Calculations on TlCaIO6 (P-31c) with r2SCAN yield an effective mass of holes in the a–b plane of 11 m_e and a hole effective mass along the c axis of 7.1 m_e.

Calculations on ZnBeTe₂ (Pmn2₁, orthorhombic) with r²SCAN+rVV10 yield a m*_h,a of 0.21 m_e, a hole effective mass along the c axis of 1.1 m_e and a m_h* along b of 1.3 m_e.

Calculations on In(NH₃)(NH₂)F₂ (P2₁/c, monoclinic) with r²SCAN+rVV10 yield a hole mass 7° off the bc-plane normal of 1.1 m_e, a m_h* along b of 3.9 m_e and an effective hole mass along a direction tilted 7° from the c axis of 23 m_e.

With r²SCAN+rVV10, we obtain for CsRbInCl3 (C2/m) a m_h* along b of 1.6 m_e and a hole effective mass along the c axis of 1.8 m_e.